Simulation summary

alpha-gallium nitride, H atom occupying a N lattice site, neutral, off-site H, vacancy–interstitial-like, directionally averaged by PBEsol (partly with r2SCAN force constants) + T-matrix and Boltzmann transport (remark: the same calculation in r2SCAN missed its lab check; from a small supercell, whose images affect the defect strongly) -> κ_ph (T = 300 K, n_def = 1 × 10¹⁷ cm⁻³) 224 W m-1 K-1, κ_L at 300 K with 1 × 10¹⁸ defects/cm³ 217 W m-1 K-1, lattice heat conductivity for 1 × 10¹⁹ defects per cubic centimeter at 300 K 173 W m-1 K-1, κ_latt(300 K) at a defect concentration of 1×10²⁰ cm⁻³ 79.1 W m-1 K-1
Nb in Im-3m, interstitial F by PBEsol + defect scattering theory -> dρ_0/dc (c → 0) 4.97 μΩ cm per at.%
In-Ga-Zn oxide (amorphous, 1:2:1 metal atomic ratio), O atom (bonded to 2 In and 1 Ga; 2.76 Å from the defect) at interstitial H (charge -1; as H on metal; nearest metals Zn at 1.7 Å, In at 2.0 Å, In at 2.6 Å, Zn at 3.0 Å and Ga at 3.1 Å) by r²SCAN (remark: such values missed their lab check; a learned potential made the glass; usually not the lowest form at this charge) -> ¹⁷O QCC (C_Q) 4.37 MHz, EFG asymmetry parameter η 0.10
Pt5TlSi in P4/mmm, No. 123, r2SCAN-relaxed structure by r2SCAN+SOC + Boltzmann transport with a constant mean free path (remark: not checked against measurements) -> transverse orbital magnetoresistance Δρ/ρ at Bλ = 100 T nm (averaged over three axes) 1.2 %, transverse orbital magnetoresistance Δρ/ρ at Bλ = 1000 T nm (averaged over three axes) 38 %, orbital magnetoresistance with field parallel to current (average of three axes, B times mean free path = 100 T nm) 0.34 %, orbital magnetoresistance with field parallel to current (average of three axes, B times mean free path = 1000 T nm) 10 %
amorphous InGaZnO4 of low density (5.24 g/cm³), O atom (bonded to 1 In and 2 Ga; 2.79 Å from the defect) at an O vacancy holding two H (charge +2; as one H on metal and a hydroxyl; the missing O was bonded to 2 In and 1 Ga; nearest metals Ga at 1.8 Å, In at 2.3 Å, In at 2.4 Å, Ga at 3.2 Å and In at 3.4 Å) by r²SCAN (remark: such values missed their lab check; a learned potential made the glass) -> ¹⁷O QCC (C_Q) 5.04 MHz, EFG asymmetry parameter η 0.65
the Zr adatom on Si/Zr-terminated CrB-type ZrSi(111), ideal cut, lowest-energy termination by r²SCAN (remark: not checked against measurements; uses lower magnetic states in which it wasn't relaxed; the path runs obliquely to this direction) -> hop-rate prefactor across [1-10] (Vineyard, harmonic approximation) 33 THz, imaginary frequency at the top of the migration barrier across [1-10], given as a positive number 1.8 THz
AsF⁺ + O + 2e⁻ channel in electron ionization of gaseous AsOF by PBE0-D3(BJ)//ωB97X-D3(BJ) (remark: not checked against measurements) -> thermodynamic threshold energy at 0 K 14.71 eV
copper in Fm-3m, No. 225, free-standing (111) slab, 3.1 nm thick,, 15 atomic layers thick, top surface covered by an ordered hydrogen overlayer at 9 atoms nm⁻² by r²SCAN -> relaxed interlayer distance between layers 1 and 2 from the top 2.093 Å, relaxed interlayer distance between layers 2 and 3 from the top 2.068 Å, relaxed interlayer distance between layers 3 and 4 from the top 2.070 Å
bare W(110) surface, ordered monolayer of the amine C4H11N (R-NH2 → RNH2*, R = butyl), 4.04 × 10¹⁴ molecules/cm², 2 per cell by rev-vdW-DF2 (remark: not checked against measurements) -> ΔE_rxn per molecule (vs uncoated surface + gas, negative if favourable) -1.40 eV, SAM formation energy per area vs the unfunctionalized surface and gas-phase precursor (favorable when negative) -5.6 eV/nm², substrate work function before coating 5.07 eV
In-Ga-Zn oxide (amorphous, 1:1:2 metal atomic ratio), Ga atom (bonded to 4 O; 3.40 Å from the defect) at an O vacancy (charge +2; the missing O was bonded to 1 In, 1 Ga and 2 Zn; nearest metals Zn at 2.4 Å, Zn at 2.4 Å, Ga at 2.6 Å, Zn at 3.3 Å and Ga at 3.4 Å) by HSE06 on r2SCAN geometries (remark: such values missed their lab check; a learned potential made the glass; includes a lasting rearrangement of the glass) -> gallium-71 quadrupolar coupling C_Q 37.1 MHz
gas-phase reaction Ta(NMe2)5 → Ta(NMe2)4 + NMe2 by a collision-limit estimate on r2SCAN-D4//PBE0-D3(BJ) (remark: not checked against measurements) -> log10 k_∞ (s⁻¹), upper bound, 200 °C -8.7, log10 k_∞ (s⁻¹), upper bound, 300 °C -3.6, log10 k_∞ (s⁻¹), upper bound, 400 °C -0.1
MgAu2Ga in P63/mmc by RPBE (remark: not checked against measurements) -> total Fermi surface area, summed over both spins 20.8 Å⁻², average carrier speed at the Fermi level 11.3 ×10⁵ m/s, DOS at E_F 0.234 states/(eV atom)
amorphous Si2N2O with 1.7 NH2, 3.4 OH and 3.4 NH per nm², reaction N-H* + SiCl4 → N-SiCl3* + HCl, 1.18 nm² cell, gas at 10 Pa by transition-state theory on ωB97M-V//r2SCAN+rVV10 (remark: r2SCAN+rVV10 missed its lab check on sticking probabilities; its edge-sharing tetrahedra may be unusually reactive; one patch of a glass that a learned potential made; the slab has a lower form) -> log10 k_fwd (k_fwd in s⁻¹, adsorbed reactant) at 250 °C 4.4
gas-phase dissociative electron attachment e⁻ + AlMe2(Me-amd) → AlMe(Me-amd)⁻ + CH3, Me-amd: N,N'-dimethylacetamidinato by PBE0-D3(BJ)//ωB97X-D3(BJ) (remark: not checked against measurements) -> thermodynamic threshold energy at 0 K 3.22 eV
bilayer of a-Al2O3 on top of a-InGaZnO4, added N atom (bonded to 3 Al at 1.82 to 2.00 Å and 1 In at 2.16 Å; 2.6 Å into the amorphous Al2O3 from the interface) at an O vacancy with added N (charge -1; 2.6 Å into the amorphous Al2O3 from the interface) in a stack by HSE06 ΔSCF (remark: atoms' shifts narrowly missed their lab check; one small model of the interface; includes a wider rearrangement of the stack) -> N 1s core-level binding energy referenced to the a-InGaZnO4 VBM (calibrated against one experimental line) 393.51 eV
(111)-oriented TiN with O on every N site of the next growth layer and H attached to one of every three such O atoms, In atom (bonded to 3 C, and to O of the surface) of intact adsorbed InMe3, 1.08 nm⁻² coverage by r2SCAN on r2SCAN+rVV10 geometries (remark: an idealized termination) -> Bader charge on In in the ground state 1.31 e
2H-aluminum nitride, interstitial As atom, q = -1, defect density 1×10²⁰ cm⁻³, without phonon-carrier scattering, orientational average by HSE06 (partly with r2SCAN force constants) + T-matrix and Boltzmann transport (remark: the same calculation in r2SCAN missed its lab check on dopants that give free carriers; the defect's scattering is probably a little low; rough, as a distortion around the defect is nearly unstable) -> relative decrease in lattice thermal conductivity κ_L at 300 K 79 %, increase in thermal resistivity at 300 K 11 m K/kW
wet-chemical oxidation of SiGe by aqueous peracetic acid as modeled at the Ge-H bond of the Ge(GeH3)2(SiH3)-H cluster, microsolvated by 3 additional waters, 1 mol/L etchant, concerted oxidation by ωB97M-V/SMD//B3LYP-D4 (remark: this method missed its lab check; B3LYP-D4 and ωB97M-V disagree, so the saddle may be misplaced; probably too high, as this functional overestimates saddles with a long O-O bond; ωB97M-V's barriers for Ge and SiGe are far above those from measured etch rates) -> Gibbs energy of activation at 25 °C taken as the largest increase from the reactants or any preceding minimum 121.0 kJ mol⁻¹, log10 of the Eyring rate constant per bond (s⁻¹) at 25 °C and 1 M etchant -8.4, dilute-limit log k at 25 °C (k = second-order Eyring rate constant per bond in M⁻¹ s⁻¹) -8.4
electron-induced dipolar dissociation of gaseous CCl2Br into Br⁻ and CCl2⁺ by B2GP-PLYP-D3(BJ)//ωB97X-D3(BJ) (remark: not checked against measurements) -> thermodynamic threshold energy at 0 K 8.05 eV
gas-phase conversion of Al(CH3)2Cl to Al(SiH3)(CH3)2 via silylation by SiH4 with release of HCl by transition-state theory with Eckart tunneling on PW6B95-D3(BJ)//ωB97X-D3(BJ) (remark: not checked against measurements) -> log10 of the high-pressure-limit rate constant (cm³ molecule⁻¹ s⁻¹) at 100 °C -35.7, log10 of the high-pressure-limit rate constant (cm³ molecule⁻¹ s⁻¹) at 200 °C -30.8, log10 of the high-pressure-limit rate constant (cm³ molecule⁻¹ s⁻¹) at 300 °C -27.6, log10 of the high-pressure-limit rate constant (cm³ molecule⁻¹ s⁻¹) at 400 °C -25.3
free-standing brookite TiO2(010) slab with 4 cation layers, indexing cell: 9.2 × 5.4 × 5.1 Å, adsorbates: none by HSE06 on r2SCAN+rVV10 geometries (remark: not checked against measurements) -> surface formation energy (mean of both faces) 0.91 J/m2, abs(E_vac(top face) − E_vac(bottom face)) 0.00 eV
Zr4Al3 in P6/mmm, No. 191, 0.2 at% Al above stoichiometry by r2SCAN + transition-state theory with r2SCAN vibrations (remark: this method missed its lab check on diffusion in compounds; leaves out a mechanism that could be faster; a lower path may exist) -> activation energy for net-transport (non-tracer) diffusion of Zr in the basal plane at 300 °C 4.59 eV, log10[D_Zr (cm² s⁻¹)] for net mass transport, not tracer diffusion, at 100 °C, ⊥ c -64.0, log10[D_Zr (cm² s⁻¹)] for net mass transport, not tracer diffusion, at 300 °C, ⊥ c -42.3, log10[D_Zr (cm² s⁻¹)] for net mass transport, not tracer diffusion, at 400 °C, ⊥ c -36.3, D_0,⟂c(Zr), net-transport diffusion coefficient, not tracer 0.01 cm²/s, activation volume for Zr diffusion perpendicular to the c axis, net transport rather than tracer 1.00 atomic volumes
Pt in place of one Pd atom in the top plane of the Pd(100) surface by rev-vdW-DF2 (remark: this method missed its lab check on pure metals) -> E_sub (Pt replacing Pd, solid Pt and Pd as references) 0.10 eV, segregation energy ΔE_seg referenced to a like site 3.9 Å beneath the surface (negative values favour this site) 0.20 eV
tetragonal (P42/nmc) HfO2 co-doped with Al on 12.5% and Si on 6.25% of the cation sites, with compensating vacancies on 3.12% of the O sites, fully relaxed, single Hf26Al4Si2O62 SQS by r2SCAN+rVV10 (remark: this method missed its lab check; the tetragonal cell is distorted, and is tetragonal only on average) -> ⟨ε^S⟩, static relative permittivity 25.4, minimum principal value of the static relative permittivity tensor at fixed strain 18.0, intermediate principal value of the clamped static dielectric tensor 24.7, maximum principal value of the clamped static dielectric tensor (constant strain) 33.6